DFT results

the aqueous cleavage of the Si-N bond of Si(NHSiH3)F2-NHSiH3 (a cluster model of silicon nitride) by HF2⁻, 3 further explicit waters, etchant at 1 mol/L, associative path by PBE0-D3(BJ)/SMD//B3LYP-D4 (remark: this method missed its lab check; the change with temperature is unreliable; ωB97M-V's Si-N barriers are far below those from measured etch rates) => decadic logarithm of the Eyring–Polanyi rate per bond in s⁻¹ at 80 °C with etchant at 1 mol dm⁻³ 6.4
an isolated pair of neutral Sr and Au atoms, lowest electronic state found, classical scattering by the repulsive part of the potential, by centre-of-mass energy by scalar-relativistic PBE0 (remark: not checked against measurements) => MTCS at 100 eV 5.18 Å², MTCS at 300 eV 3.38 Å², MTCS at 1000 eV 1.96 Å², MTCS at 3000 eV 1.08 Å²
one Sr adatom on unsupported graphene with a tri-vacancy, at its adsorption site by r2SCAN+rVV10 => electrons lost by Sr according to Bader charge analysis 1.50 e, Hirshfeld spin moment of Sr 0.00 μ_B, total magnetic moment 0 μ_B, d$_{min}$(Sr–C) 2.40 Å
amorphous In-Ga-Zn-O (In:Ga:Zn = 4:2:3), H atom (of a hydroxyl; nearest O at 0.974 and 1.89 Å; its O has In at 2.17 Å (which has 5 O), In at 2.32 Å (6 O), In at 2.34 Å (6 O)) at interstitial H (charge +1; as a hydroxyl; nearest metals Zn at 2.4 Å, In at 2.4 Å, In at 2.7 Å, In at 2.8 Å and In at 3.0 Å) by HSE06 on r2SCAN geometries (remark: such values missed their lab check, which had only other elements; a learned potential made the glass) => ²H QCC (C_Q) 0.266 MHz, EFG tensor asymmetry 0.07
an adlayer of NH2 on Ni/Si-terminated NiSi(010) (axes b < a < c), 1.16 nm² cell by rev-vdW-DF2 (remark: not checked against measurements; the surface itself rearranges; lies above a mixture of thinner and denser layers in rev-vdW-DF2; may be far too high, as forms that rebuild the surface were set aside) => ΔE$_f$ per adsorbate at 13.0 nm^-2 vs. NH$_3$(g) and H$_2$(g), mean -0.24 eV
a-SiO$_2$ (4.1 OH/nm²), reaction [C5H13O2Si]* + Ru(PhEt)(Et-chd) → [C5H13O2Si]Ru(PhEt)* + Et-chd (Ru(PhEt)(Et-chd) = (1-ethyl-1,4-cyclohexadiene)(ethylbenzene)ruthenium) at a full inhibitor layer of trimethoxy(propyl)silane (bound by Si(nPr)(OMe)3 + H* → SiC5H13O2* + CH4O; 2.8 per nm²), at a gas pressure of 10 Pa, in a 1.45 nm² simulation cell by transition-state theory on optB88-vdW//r2SCAN+rVV10 (remark: not checked against measurements; from a constrained structure, not a true saddle; one patch of a glass that a learned potential made; the constraint may raise the top; the slab has a lower form; the true top may be higher; with estimated vibrations) => log10 of the reactive sticking probability at 250 °C -26.8
gaseous SnCl3(NHtBu), name: (tert-butylamido)trichlorotin by ωB97M-V without VV10//ωB97X-D3(BJ) => dipole moment 3.43 D
the aqueous equilibrium [NbO(OH)3(H2O)2] + HSO4⁻ + H⁺ ⇌ [Nb(SO4)(OH)3(H2O)2] + H2O, ligand, in any protonation state: sulfate by ωB97M-V/SMD//B3LYP-D4 with 12 explicit outer waters (remark: not checked against measurements, and ωB97M-V/SMD's mean absolute error on binding constants is 1.8 log units) => logarithm of the equilibrium constant (log_10 K) at 25 °C 4.5, Δ$_r$G° at 25 °C -25.6 kJ mol⁻¹
Ru(0001)-(2×2) with 0.25 ML of O in hcp sites, surface Ru atom (bonded to 9 Ru, and to P of the adsorbate; 1.2 Å below the adsorbate-free surface's top heavy atom) beside intact adsorbed PH3, areal coverage of 0.99 per square nanometer by r2SCAN on r2SCAN+rVV10 geometries (remark: at best metastable, as a reacted form is lower) => atoms-in-molecules (AIM) charge on Ru in the ground state -0.06 e, Ru Bader charge (core-hole state, incl. hole charge) -0.36 e
unsupported (110) nanosheet of 12 cation layers taken from cubic rock-salt AlN (Fm-3m), without adsorbed species by r2SCAN+rVV10 (remark: not checked against measurements) => ⟨M–N⟩ bond length of 4-coordinated surface N atoms 1.97 Å, ⟨q$_{Bader}$⟩ of surface N_4c -2.27 e
polar Pca2₁ HfO$_2$ containing Mg on 3.12% of cation sites together with compensating O-site vacancies on 1.56% of O sites, (111) film, 0% biaxial strain, Hf$_{31}$MgO$_{63}$ SQS cell, homogeneous polarization switching via Pbcm with O crossing the cation planes by r2SCAN+rVV10 => average anion displacement relative to the cations 0.696 Å, path-averaged effective charge of an anion -2.02 e
zincblende GaAs [F-43m, #216], As vacancy defect, total magnetic moment 0 μB for q = +3 and 1 μB for q = +2 by r2SCAN (remark: one charge is never the lowest (negative U); one charge would lose its carrier to a band; such values missed their lab check) => reorganization energy in charge state +3, from the optimized geometry of charge state +2 0.40 eV, dimensionless Huang–Rhys coupling constant S for the defect relaxing in charge state +3 from its charge +2 geometry 33, effective phonon energy ħΩ in charge state +3, along the +3/+2 configuration coordinate 12 meV, reorganization energy in charge state +2, from the optimized geometry of charge state +3 0.32 eV, dimensionless Huang–Rhys coupling constant S for the defect relaxing in charge state +2 from its charge +3 geometry 28, effective phonon energy ħΩ in charge state +2, along the +3/+2 configuration coordinate 11 meV